Calculated properties

- InGaZnO4 (amorphous, low density, 5.53 g/cm³), Zn atom (neighbours O at 1.92, 1.96, 1.96 and 2.03 Å; nearest metal In at 2.91 Å), defect-free, quenched sample 2: LAK ΔSCF on r2SCAN geometries (remark: not checked against measurements; a learned potential made the glass) Zn 2p binding energy relative to the average for zinc in the defect-free film -0.02 eV